Computed values

Formula & Space group & Case & Theory & Remark & Result \\
\hline
thermally driven atomic layer deposition of IrSi on the Si termination of IrSi(011) (unit cell with b < a < c) by alternating exposure to [Ir(acac)(CO)2] and then SiH3Cl & - & doses: 10 Pa for 2 s then 100 Pa for 10 s, with 5 s purges, acac: acetylacetonate & a mean-field microkinetic model on optB88-vdW//rev-vdW-DF2 (worse than guessing on published processes) & this model missed its lab check; growth from the precursor alone may be false; the precursor already loosens a ligand as it lands; the model has no sink for the precursor's carbon, so any that stays limits growth; some by-products' volatility is assumed; saturation is unsure, as dense layers rebuild the surface; self-limited growth, off the film's composition, with solid SiO2 favoured & net areal density of Ir atoms added per cycle at 300 °C 5.8 atoms/nm²; net areal density of Si atoms added per cycle at 300 °C 9.7 atoms/nm² \\
LaMgSi2 (lanthanum magnesium silicide) & I41/amd, no. 141 & geometry optimized at the r²SCAN level & PBEsol + Boltzmann transport with a constant relaxation time & the same calculation in r2SCAN missed its lab check on Hall coefficients for a constant mean free path; so anisotropic that a polycrystal's value can lie far from the mean & weak-field ordinary Hall coefficient at 295 K with the magnetic field along the a axis -3.96 ×10⁻¹⁰ m³/C; low-field ordinary Hall coefficient RH at 295 K for B ∥ c -6.14 ×10⁻¹⁰ m³/C; direction-averaged ordinary low-field Hall coefficient RH at 295 K (negative for electrons) -4.69 ×10⁻¹⁰ m³/C \\
bare CoSi2(111), ending in a Si-Co-Si trilayer & - & surface Si atom (bonded to 3 Co and 3 Si, and to C of the adsorbate; level with the adsorbate-free surface's top heavy atom) beside reacted AlMe2(OiPr) (split into C4H10AlO (on Co and Si) and CH3 (on Si)), coverage 0.91 per nm² & r2SCAN ΔSCF on r2SCAN+rVV10 geometries & its lab check passed, but had no case like this; other products may be lower & EB(Si 2p3/2) (EF = 0, calibrated to one experimental line) 99.00 eV; ΔBE(Si 2p3/2) vs. the substrate peak -0.39 eV; initial-state contribution to the Si 2p3/2 core-level shift relative to the substrate peak -0.40 eV; relaxation contribution to the Si 2p3/2 chemical shift with respect to the substrate peak 0.01 eV \\
MeOH adsorbed on amorphous HfO2 with 6.7 OH per nm² & - & coverage 0.84 per nm², intact & RPA@PBEsol//r2SCAN+rVV10 & not checked against measurements; one small patch, and a learned potential made the glass & adsorption energy E_ads (negative = exothermic) -0.93 eV \\
an isolated pair of neutral Cl and Nb atoms & - & lowest electronic state found, relative to the separate atoms & scalar-relativistic Hartree-Fock & not checked against measurements & potential energy of interaction with the atoms 0.6 Å apart 747.8 eV; potential energy of interaction with the atoms 0.7 Å apart 466.0 eV; potential energy of interaction with the atoms 0.8 Å apart 298.7 eV; potential energy of interaction with the atoms 0.9 Å apart 192.3 eV; potential energy of interaction with the atoms 1 Å apart 124.7 eV; potential energy of interaction with the atoms 1.1 Å apart 81.26 eV \\
gaseous C2F5CH2OH & - & name: 2,2,3,3,3-pentafluoro-1-propanol & ωB97X-D3(BJ) & - & internuclear distance of the C–O bond 1.403 Å; internuclear distance of the O–H bond 0.963 Å; shortest C–H bond distance 1.090 Å; longest bonded C–H distance 1.097 Å; shortest bond distance r(C–C) 1.523 Å; largest bonded C–C distance 1.549 Å \\
2H-WS2 & P63/mmc, no. 194 & Zr replacing W (Zr_W) & DD-RSH-CAM & less sure for a partly filled d or f shell & acceptor level (0/−) above Ev 0.27 eV; acceptor level (0/−) below Ec 1.35 eV; double acceptor level (−/2−) above Ev 0.78 eV; double acceptor level (−/2−) below Ec 0.84 eV \\
gas-phase electron-impact dissociative ionization GeH(OH)2 + e⁻ → H⁺ + Ge(OH)2 + 2e⁻ & - & - & ωB97M-V//ωB97X-D3(BJ) & not checked against measurements & 0 K thermochemical threshold energy 14.46 eV \\
w-GaN & - & (0001) growth plane, -1% biaxial strain & r2SCAN meta-GGA & not checked against measurements & thickness coupling coefficient kt² 1.0 % \\
gas-phase dissociative ionization e⁻ + In(C5Me5)Me → In(C5Me5)⁺ + CH3 + 2 e⁻ & - & - & ωB97M-V//ωB97X-D3(BJ) & not checked against measurements & 0 K thermochemical threshold energy 7.20 eV \\
Ge & - & As at a substitutional site (As_Ge), net charge +1 per defect, number density 1 x 10^20/cm^3, scattering by free charge carriers excluded & r2SCAN + T-matrix and Boltzmann transport & this method missed its lab check on dopants that give free carriers & average phonon-defect relaxation rate 1/τ at 0.5 THz, mass mismatch only 1.1e-05 ns⁻¹; average phonon-defect relaxation rate 1/τ at 1 THz, mass mismatch only 0.00020 ns⁻¹; average phonon-defect relaxation rate 1/τ at 1.5 THz, mass mismatch only 0.0014 ns⁻¹; average phonon-defect relaxation rate 1/τ at 2 THz, mass mismatch only 0.012 ns⁻¹; average phonon-defect relaxation rate 1/τ at 3 THz, mass mismatch only 0.033 ns⁻¹; average phonon-defect relaxation rate 1/τ at 4 THz, mass mismatch only 0.014 ns⁻¹ \\
gaseous AsCl2(OEt)⁺ & - & doublet, cation of: dichloro(ethoxy)arsine & ωB97X-D3(BJ) & the ion is at best metastable & q_Hirshfeld(As) 0.63 e; lowest Cl Hirshfeld atomic charge 0.10 e; maximum Hirshfeld atomic charge q_max(Cl) 0.11 e; sum of Hirshfeld atomic charges over the ethoxo ligand 0.16 e; Hirshfeld spin population ρ_spin(As) 0.43; min. Hirshfeld spin on one Cl atom 0.16 \\